DFT results

r²SCAN with semicore states gives an O atom (bonded to 1 In, 2 Ga and 1 Zn at 1.91 to 2.23 Å) in a-InGaZnO4 (cooling rate 270 K/ps) (sample 7, generated by quenching, no defect introduced) (remark: such values missed their lab check; a learned potential made the glass) an oxygen-17 quadrupolar coupling C_Q of -2.04 MHz.